First-principles data

tetragonal intermetallic Ti2Al3(110) surface [#83], t_film = 8.9 Å by r²SCAN => density of states within about 0.2 eV of the Fermi level 0.891 states/eV per atom
hexagonal intermetallic ScAuGa(11-20) surface [#194], t_film = 6.6 Å by LDA => work function 4.40 eV
In4GaP2As3 [P1] by PBEsol+D3(BJ) => calculated gap between filled and empty levels 0.023 eV
monoclinic AsSeCl [#12] by r²SCAN => hole mass (harmonic mean over directions) 0.843 m_e
tetragonal ordered Mg0.5Cd0.25Zn0.25Se [#121] by HSE => mean electron effective mass 0.17 m_e
triclinic Ba2LaRuO6 (barium lanthanum ruthenium oxide) [#2] by PBEsol+DMFT (remark: not the ground state) => largest lasting moment of a d shell in the paramagnet 2.397 μB, largest instantaneous moment of a d shell 2.709 μB
trigonal intermetallic NiCu2(0001) surface [#164], t_film = 12.2 Å by r²SCAN+rVV10 => density of states within about 0.2 eV of the Fermi level 0.568 states/eV per atom
tetragonal LaPtAlSi2 (lanthanum platinum aluminum silicide) [#107], (100) surface plane, t_film = 10.9 Å by r²SCAN+SOC => density of states within about 0.2 eV of the Fermi level 0.345 states/eV per atom